- w-ZnO:Cd with Cd at 25% of cation sites, (0001) film, -3% biaxial strain, one Zn36Cd12O48 SQS, single-domain: r²SCAN+rVV10 (remark: not checked against measurements) piezoelectric constant e33 1.08 C/m², piezoelectric constant e31 -0.86 C/m², piezoelectric constant e15 -0.69 C/m², piezoelectric constant e31,f of a clamped film -1.41 C/m²
- monoclinic Ga2O3, F-Ca pair (F_{O}–Ca_{Ga}), charge +1, spin 1/2, on the O site with 3 Ga at a mean 1.91 Å and the Ga site with 6 O at a mean 2.00 Å, about C1 symmetry, nucleus: Ga with 4 O at 1.80 to 1.90 Å, 1.9 Å from the atom with the most spin: hybrid DFT (HSE06) (remark: the isotropic part lacks core polarization) isotropic ⁶⁹Ga hyperfine coupling a -73.6 MHz, axial ⁶⁹Ga hyperfine coupling b (A∥ = a + 2b) 2.00 MHz